Computed values

Within r2SCAN, MnZnSi2As4 (space group I-4, tetragonal) is found to have a maximum atomic magnetic moment μ_max of 4.15 μB, a saturation magnetization of 0.00 T and a min(E_non-FM) − EFM of -14.4 meV per magnetic atom.
La2FeGa6 (space group Fm-3m, cubic) was studied in r2SCAN, where its maximum atomic magnetic moment μ_max equals 2.78 μB, its saturation magnetization equals 0.17 T, its abs((N_↑ − N_↓)/(N_↑ + N_↓)) at EF equals 14 % and its min(E_non-FM) − EFM equals 70 meV per magnetic atom.